Computed values

According to v2-sregTM, LiMn$_{2}$Rh$_{3}$ (P4/mmm, #123) has a mean density of states in a window of roughly ±0.4 eV centred on E$_{F}$ of 0.866 states/eV per atom, an electron spin polarization in an energy window around E$_{F}$ of 55.64 % and a largest local spin magnetic moment μ$_{spin}$ of 3.359 Bohr magnetons. According to DFT (r2SCAN), the (110) face of PdAu$_{2}$Sn$_{4}$ (C2/m, #12) (7.8 Å film) has a mean distance to the closest neighbouring atom of 2.687 Å, a vertical distance between the film's topmost and bottommost nuclei of 5.902 Å and a smallest interatomic separation of 2.658 Å. According to hybrid DFT (HSE06), the point defect Cu$_\text{Co}$ (next to 6 Fe and 2 Mn) in MnFe$_{5}$Co$_{6}$ (C2/m, #12) (1 in 12) (remark: doubtful: it includes the strain energy of another functional's geometry) has a substitution energy E$_{sub}$ of 1.5 eV. At the mBEEF level, the (100) face of Ba$_{2}$Ca$_{2}$SbBiS (I4mm, #107) (10.4 Å film) shows an ionisation energy of 3.1 eV. At the DFT (r2SCAN) level, a neutral Mo-on-Pt antisite in Mo2RhPt (P4/mmm) (32-atom cell, from the pure elements) shows a defect formation energy of 1.5 eV. According to r2SCAN+SOC, the (100) surface of Ba2HgSb2 (Cmc21) (7.3 Å film) (remark: doubtful: it includes the strain energy of another functional's geometry) has a surface energy σ of 0.6 J/m². At the rVV10 level, the neutral point defect V$_\text{Se}$ (site 1 of 6) in Hf$_{3}$Zr$_{2}$Se$_{6}$Te$_{4}$ (P3m1, #156) (45-atom cell) shows a mean density of states in a window of roughly ±0.4 eV centred on E$_{F}$ of 0.371 states/eV per atom. According to DFT (PBEsol), Ta$_{3}$WRu$_{2}$ (P4/mmm, #123) (remark: without LO-TO splitting) has an ω$_{max}$(Γ) of 203 cm^-1. According to r2SCAN+SOC, the (100) face of BaInAs (Pnma, #62) (7.8 Å film) (remark: doubtful) has a mean density of states in a window of roughly ±0.2 eV centred on E$_{F}$ of 0.373 states/eV per atom. According to hybrid DFT (HSE06), Nb$_{2}$VNi (Ama2, #40) has a volume of 15 Å³/atom. According to SOGGA, Ag substituting for In (next to 4 Au and 2 Ni) in NiAu5In4 (P-1) (1 in 12) has a mean density of states in a window of roughly ±0.4 eV centred on E$_{F}$ of 0.396 states/eV per atom. At the DFT (PBEsol) level, the (110) face of RuNi$_{8}$ (I4/mmm, #139) (10.5 Å film) shows a computed band gap of 0.0 eV. At the TM level, the point defect Sb$_\text{S}$ in Ti$_{2}$S$_{3}$ (dititanium trisulfide) (R$\bar{3}$, #148) (1 in 18) (remark: doubtful: it includes the strain energy of another functional's geometry) shows a substitution energy E$_{sub}$ of 2.6 eV. At the DFT (PBEsol) level, the point defect Fe$_\text{Ir}$ (site 1 of 2) in SrIr$_{2}$P$_{2}$ (P3$_{2}$, #145) (1 in 18) shows a substitution energy E$_{sub}$ of 0.6 eV. According to DFT-LDA, a neutral H interstitial in CsGeO6I (P312) (27-atom cell) has a total spin magnetic moment of the cell of 0.998 Bohr magnetons and a largest local spin magnetic moment μ$_{spin}$ of 0.163 Bohr magnetons. At the DFT (PBEsol) level, the (101) face of MgTi$_{2}$Pt$_{2}$ (P4/mbm, #127) (9.6 Å film) (remark: doubtful: the cells may differ in a second way, such as a distortion that only some of them made, so their differences needn't come from the stated change) shows a mean density of states in a window of roughly ±0.2 eV centred on E$_{F}$ of 0.927 states/eV per atom. At the DFT (PBEsol) level, Sc$_{4}$CS$_{3}$ (I4/mmm, #139) shows a mean density of states in a window of roughly ±0.4 eV centred on E$_{F}$ of 0.330 states/eV per atom, a shear modulus (VRH average) of 81.08 GPa, an isotropic Young's modulus in the Voigt–Reuss–Hill (VRH) scheme of 197.1 GPa, a C$_{11}$ of 286.6 GPa, a C$_{12}$ of 35.80 GPa and a C$_{13}$ of 38.56 GPa. At the r2SCAN+rVV10 level, the neutral point defect Co$_\text{Mo}$ in MoCo$_{5}$ (R$\bar{3}$c, #167) (36-atom cell) shows a mean density of states in a window of roughly ±0.4 eV centred on E$_{F}$ of 0.954 states/eV per atom, an electron spin polarization in an energy window around E$_{F}$ of -47.87 %, a total spin magnetic moment of the cell of 46.33 Bohr magnetons and a largest local spin magnetic moment μ$_{spin}$ of 1.908 Bohr magnetons. At the DFT (r2SCAN) level, Hf$_{2}$WTiO$_{8}$ (Immm, #71) shows a length of lattice vector a of 6.297 Å, a unit-cell edge length b of 6.685 Å, a length of lattice vector c of 6.711 Å, a mass per unit volume of 8.426 g/cm³, a mean distance to the closest neighbouring atom of 1.999 Å and a smallest interatomic separation of 1.983 Å. At the DFT (r2SCAN) level, the (11$\bar{2}$0) face of MgZnIn (P$\bar{6}$m2, #187) (11.6 Å film) shows a workfunction of 4.2 eV. According to hybrid DFT (HSE06), the neutral point defect V$_\text{Mg}$ in MgLaZnIn$_{2}$ (I$\bar{4}$m2, #119) (25-atom cell) has a mean density of states in a window of roughly ±0.4 eV centred on E$_{F}$ of 0.360 states/eV per atom. At the rev-vdW-DF2 level, the neutral point defect V$_\text{S}$ (site 4 of 4) in CdHgZnS$_{3}$ (P1, #1) (24-atom cell) shows an average outward displacement of the defect's nearest neighbors of -0.155 Å and a displacement d$_{max}$ of the most displaced host atom of 1.073 Å. At the vdW-DF3-opt1 level, the point defect Ga$_\text{In}$ in CuInBrI$_{3}$ (P1, #1) (1 in 5) (remark: doubtful: it includes the strain energy of another functional's geometry) shows a substitution energy E$_{sub}$ of 0.0 eV. According to DFT (r2SCAN), the (110) surface of α-ZrSi (Pnma) (5.0 Å film) has a mean distance to the closest neighbouring atom of 2.557 Å, a vertical distance between the film's topmost and bottommost nuclei of 4.806 Å and a smallest interatomic separation of 2.356 Å.